Computed values

compound & space group & system & theory & result \\
\hline
MoAs2 & C2/m & (100) surface, 11.8 Å film & DFT-r2SCAN & work function 4.61 eV \\
Fe2SeTe & P-6m2 & (11-20) surface, 3.9 Å film & DFT-PBEsol & calculated band gap 0.00 eV \\
Sn2Si3Ge5 & Cm & In substituting for Sn (site 2 of 2), 1 in 6 & DFT-PBE & substitution energy 0.21 eV \\
ordered Cd$_{0.5}$Zn$_{0.5}$Te & R3m, no. 160 & $\mathrm{Al_{Cd}}$ center, dopant: Al, 14.3% & DFT-r2SCAN & calculated widest gap near the Fermi level 1.322 eV; calculated gap between filled and empty levels 0.000 eV \\